DFT results

formula  space group  functional  remark  ΔEf [eV atom⁻¹]  measured
VRuPt2  P4/mmm  PBEsol  -  -0.39  -
Al3Si  Pm-3m  PBEsol  -  0.07  -
MgCd3S2Se2  R3m  vdW-DF3-opt1  -  -0.77  -
RhIn6  P4/mmm  LDA  doubtful: it includes the strain energy of another functional's geometry  -0.09  -
AgNiZn2  P4/mmm  PET-OMat-S (machine-learned potential)  -  -0.09  -
titanium monoboride  I41/amd  r2SCAN  -  -0.87  TiB (Pnma): formation enthalpy -160 kJ/mol (298 K)
GaGeSb2  R-3m  HSE06  -  0.13  -
BaPt2Zn2  I4/mmm  HSE06  -  -0.71  -
MgCdSe2  Pc  PBEsol+D3(BJ)  doubtful: it includes the strain energy of another functional's geometry  -0.77  -
In2Ga3As4P  I-4m2  SCAN+rVV10  -  -0.32  -
SnCd4Se4Te  R3m  r2SCAN+rVV10  -  -0.57  -
MnRuRhGe  F-43m  MACE-MPA-0 (machine-learned potential)  -  -0.37  -